Calculated properties

| compound | space group | method | result | experiment |
|---|---|---|---|---|
| eta-TiNi3 | P63/mmc | GGA-PBE | theoretical density 7.90 g/cc; E_coh per atom 5.38 eV per atom; density of states at the Fermi level 0.19 per eV per atom | - |
| V2CrGaO6 | R3 | r²SCAN+U | theoretical density 5.33 g/cc; energy relative to competing phases 21 meV atom⁻¹ | - |
| Zn2AgCu | I4/mmm | r²SCAN | theoretical density 8.93 g/cc; energy relative to competing phases 64 meV atom⁻¹; E_coh per atom 2.45 eV per atom; density of states at the Fermi level 0.24 per eV per atom | - |
| GaIn3P4 | Pmn21 | r²SCAN | theoretical density 4.60 g/cc; energy relative to competing phases 14 meV atom⁻¹; E_coh per atom 3.35 eV per atom | - |
| rhombohedral lanthanum chromite | - | r²SCAN | theoretical density 6.78 g/cc; energy relative to competing phases -126 meV atom⁻¹; E_coh per atom 6.37 eV per atom | LaCrO3 (perovskite, Pnma): density 6.74 g/cm³ |
| RbTaF6 (rubidium hexafluorotantalate) | Fm-3m | r²SCAN | theoretical density 3.00 g/cc; energy relative to competing phases -32 meV atom⁻¹; E_coh per atom 5.24 eV per atom | - |
| AuSr2P | P21/m | r²SCAN | theoretical density 5.85 g/cc; E_coh per atom 3.63 eV per atom | - |
| Re3B | Cmcm | GGA-PBE | theoretical density 18.88 g/cc; energy relative to competing phases -22 meV atom⁻¹; E_coh per atom 7.65 eV per atom; density of states at the Fermi level 0.57 per eV per atom | density 19.4 g/cm³ |
| Dy4Ba3O9 | R32 | HSE | theoretical density 7.37 g/cc; energy relative to competing phases 18 meV atom⁻¹ | - |
| NiF3 (nickel trifluoride) | Fd-3m | r²SCAN+U | theoretical density 3.20 g/cc; density of states at the Fermi level 0.248 per eV per atom | - |
| Zn2TiO4 | P4322 | r²SCAN | theoretical density 5.34 g/cc; energy relative to competing phases 12 meV atom⁻¹; E_coh per atom 5.07 eV per atom | Zn2TiO4 (spinel, Fd-3m): density 5.295 g/cm³ (X-ray density) |
| Mn2O4H | P21/m | r²SCAN+U | theoretical density 4.41 g/cc; energy relative to competing phases 19 meV atom⁻¹ | - |
| fcc potassium | - | r²SCAN | theoretical density 0.85 g/cc; energy relative to competing phases 0 meV atom⁻¹; E_coh per atom 0.85 eV per atom; density of states at the Fermi level 0.73 per eV per atom | K (Im-3m): cohesive energy 90 kJ/mol, or 0.933 eV per atom; K (cubic, Im-3m): density 862 kg/m³ (298 K) |
| CdS (cadmium sulfide) | R3m | GGA-PBE | theoretical density 5.29 g/cc; E_coh per atom 2.38 eV per atom | CdS (P63mc): density 4.82 g/cm³ (300 K), cohesive energy 132 kcal/mol |
| BaV6O12 | I4/m | r²SCAN+U | theoretical density 4.79 g/cc; energy relative to competing phases 5 meV atom⁻¹ | - |
| TcO(SO4) | C2/c | r²SCAN | theoretical density 3.97 g/cc; energy relative to competing phases 25 meV atom⁻¹; E_coh per atom 4.76 eV per atom | - |
| CrRuP | Pnma | r²SCAN | theoretical density 7.63 g/cc; energy relative to competing phases -143 meV atom⁻¹; E_coh per atom 5.02 eV per atom | - |
| Fe4Li3Se4 | Cmm2 | r²SCAN | theoretical density 4.75 g/cc; energy relative to competing phases 240 meV atom⁻¹; E_coh per atom 3.58 eV per atom; density of states at the Fermi level 0.11 per eV per atom | - |
| CuBS2 | Pmc21 | r²SCAN | theoretical density 4.07 g/cc; energy relative to competing phases 44 meV atom⁻¹; E_coh per atom 4.40 eV per atom | - |
| ZnGdSi | P63/mmc | GGA-PBE | theoretical density 6.88 g/cc; energy relative to competing phases 6 meV atom⁻¹; E_coh per atom 3.75 eV per atom; density of states at the Fermi level 0.64 per eV per atom | - |
| VCu2TlS4 | I-4 | r²SCAN | theoretical density 3.97 g/cc; energy relative to competing phases 48 meV atom⁻¹; E_coh per atom 3.97 eV per atom | - |
| Fe2ZnAg2S5 | Cc | r²SCAN | theoretical density 4.44 g/cc; energy relative to competing phases 35 meV atom⁻¹; E_coh per atom 3.65 eV per atom | - |
| Gd8O5N4H2 | R3m | r²SCAN | theoretical density 8.28 g/cc; energy relative to competing phases 87 meV atom⁻¹; E_coh per atom 6.10 eV per atom | - |
| FeLu4C3 | Pm-3m | r²SCAN | theoretical density 10.31 g/cc; energy relative to competing phases 621 meV atom⁻¹; E_coh per atom 5.42 eV per atom; density of states at the Fermi level 0.52 per eV per atom | - |